Calculated properties

* (101) surface of rutile (P42/mnm) GeO2, bare, most stable termination found: r2SCAN+rVV10 (remark: not checked against measurements) γ 2.06 J m⁻²